Computed values

At the HISS level, Zn11NiY (P-1, #2) shows a density of states within about 0.4 eV of the Fermi level of 0.286 states/eV per atom.
At the r²SCAN level, AlAg (P3m1, #156) shows a density of states within about 0.4 eV of the Fermi level of 0.273 states/eV per atom.
According to optB88-vdW, ZnAl2Ba12 (I4/m, #87) has a density of states within about 0.4 eV of the Fermi level of 0.965 states/eV per atom.
According to HSE06, LaPdSn (Pnma) has a density of states within about 0.4 eV of the Fermi level of 0.566 states/eV per atom.